Calculated properties

HSE06+D3(BJ) gives rhombohedral InSe (remark: doubtful: it includes the strain energy of another functional's geometry) an E_f of -0.6 eV atom⁻¹. In experiments on it, the formation enthalpy is -118 kJ/mol, or -0.6115 eV/atom (rhombohedral, 298 K). HSE predicts that hexagonal RuWP₂ (space group #194) has an E_f of -0.5 eV atom⁻¹. r²SCAN gives monoclinic Mg₆TeS₅ (space group #8) an E_f of -1.5 eV atom⁻¹. r²SCAN gives Mg3Te2Se (space group Immm) an E_f of -1.1 eV atom⁻¹. PET-OMat-S (machine-learned potential) gives MnVFe10 (space group C2/m) an E_f of 0.0 eV atom⁻¹. GGA-PBEsol predicts that cubic Hf₂MoPd (space group #225) has an E_f of -0.4 eV atom⁻¹. RPA@r2SCAN gives rhombohedral ZrInSeS (space group #160) (remark: doubtful: it includes the strain energy of another functional's geometry) an E_f of -1.2 eV atom⁻¹. LDA gives orthorhombic In₃GaP₂Sb₂ (space group #25) (remark: doubtful: it includes the strain energy of another functional's geometry) an E_f of -0.1 eV atom⁻¹. LDA gives tetragonal PdRh₂Zn (space group #119) an E_f of -0.2 eV atom⁻¹. PET-OMat-S (machine-learned potential) gives tetragonal IrNi₄ (space group #87) an E_f of 0.0 eV atom⁻¹. LDA predicts that triclinic PtGeSe₂Te₂ (space group #2) (remark: doubtful: it includes the strain energy of another functional's geometry) has an E_f of -0.2 eV atom⁻¹. HSE gives Ti3Ge (space group Pm-3m) (remark: doubtful: it includes the strain energy of another functional's geometry) an E_f of -0.4 eV atom⁻¹.